Within PET-MAD-S 1.6 (machine-learned potential), the (001) surface of Na3AsS4 (I-43m) (10.5 Å film) is found to have a surface energy of 0.3 J/m2. Within HSE06@PBE, the (100) surface plane of Ga2PAs (Pmn2_1) (3.9 Å thin film) is found to have an electron affinity of 3.4 eV. Within GGA-PBEsol, a neutral missing Ga atom (site 1 of 4) in Ga2AlN2P (P3m1) (calculated in a cell of 36 atoms) is found to have a density of states within about 0.4 eV of the Fermi level of 0.087 states/eV per atom. Within PBE+D3(BJ), the (11-20) surface plane of CuPt-ordered Ga2AsSb (R3m) (10.4 Å thin film) is found to have an ionization energy of 4.7 eV. CSi4 (C2/m) was studied in AM05, where its density of states within about 0.4 eV of the Fermi level equals 0.105 states/eV per atom. Cd substituting for Al in IrCu6Al (R-3m) (site fraction 1/4) was studied in LDA, where its lattice constant a equals 4.061 Å, its lattice constant c equals 20.02 Å, its mean distance from the doped site to its 8 nearest neighbours equals 2.552 Å and its change in volume per atom equals 1.303 %. GeSb2STe3 (R3m) was studied in LDA, where its calculated widest gap near the Fermi level equals 0.203 eV and its calculated gap between filled and empty levels equals 0.203 eV. Te substituting for Cl (next to 1 Li) in Cs2LiInCl4 (P4mm) (1 in 16) was studied in PBE+D3, where its net spin moment of the cell equals 1 μB and its largest spin moment on one atom equals 0.782 μB. A 2D form of 3R-NbS2 (3-layer stack) was studied in LDA, where its work function equals 6.4 eV. Within GGA-PBEsol, GaBAl6N8 (F-43m) is found to have a formation energy of -1.2 eV/atom. A neutral Ga self-interstitial in GaAl3N4 (P3m1) (32-atom supercell at +3% equibiaxial strain parallel to (0001), pure elements as reservoirs) was studied in r²SCAN (remark: doubtful: it includes the strain energy of another functional's geometry), where its formation energy equals 9.2 eV. Within r²SCAN, a neutral In-on-Ag antisite in alpha′-Ag3In (Pm-3m) (32-atom cell, Ag-rich) (remark: doubtful) is found to have a formation energy of 0.3 eV. The (0001) surface plane of alpha-Sc (10.2 Å thin film) was studied in rSCAN, where its density of states within about 0.2 eV of the Fermi level equals 2.389 states/eV per atom. The (11-20) surface plane of LiCuClBr (P3m1) (9.7 Å thin film) was studied in GGA-PBE, where its calculated smallest direct gap equals 2.176 eV. A (001) film of LaSb (about 13 Å thick, with Lu for the outermost La) was studied in HSE, where its calculated band gap equals 0.0 eV. IrNiGe2 (Pmn2_1) was studied in GGA-PBE, where its volume equals 15 Å³/atom.